Within DFT-PBEsol, an orthorhombic PdAu2In6(001) slab (space group Immm) (13.7 Å thin film) is found to have a work function Φ of 4.4 eV.

tetragonal CaCo4P2 (space group P42/mnm) was studied in HISS, where its near-Fermi-level density of states (DOS, window half-width ≈ 0.4 eV) equals 0.379 states/eV per atom.

monoclinic AgTl3Te2 (space group P21/c) was studied in DFT-HSE06, where its theoretical minimum vertical band gap equals 1.069 eV.

Within GAM, tetragonal CoPt2 (space group I4/mmm) is found to have a magnetization M of 0.9 Bohr magnetons per atom.

A neutral S interstitial in MgS (space group Pmmn) (72-atom cell, S-rich) was studied in vdW-DF-C09 (remark: doubtful: it includes the strain energy of another functional's geometry), where its formation enthalpy equals -0.1 eV.

Bismuth substituting for silver in delafossite silver indium oxide (1 out of 7) was studied in MS0 (remark: doubtful: differences from other cells or methods may come from unequal k-meshes, smearings or other settings), where its max. atomic spin moment m_s equals 0.501 μ_B.

Rb2ZrCl4Br2 (space group I4/m) was studied in PET-MAD-S 1.6+D3(BJ) (machine-learned potential), where its elastic stiffness coefficient c44 equals 8.17 GPa, its Poisson's ratio (Voigt–Reuss–Hill average) equals 0.302, its longitudinal sound speed in the polycrystalline material equals 2.634 km s⁻¹, its aggregate shear-wave velocity V_S equals 1.404 km s⁻¹ and its elastic Debye temperature θ_D equals 149.8 K.

a monoclinic Na2Tl3Br5(100) slab (space group C2/m) (12.7 Å thin film) was studied in DFT-PBEsol, where its valence band maximum below the vacuum level equals 5.6 eV.

Within DFT-PBEsol, a rhombohedral Ga4AlN2As3(11-20) slab (space group R3m) (5.5 Å thin film) is found to have an EA of 4.5 eV.

A neutral S vacancy (site 2 of 3) in Pb3Cd2S5 (space group C2/m) (30-atom cell) was studied in TPSSh (remark: doubtful), where its theoretical width of the largest electronic gap close to E_F equals 0.749 eV.

Within DFT-PBEsol, a two-dimensional structure of Ta2S is found to have a work function Φ of 3.9 eV.

Within SG4, trigonal RbAg3Se2 (space group P-3m1) is found to have an electron effective mass of 0.35 m0.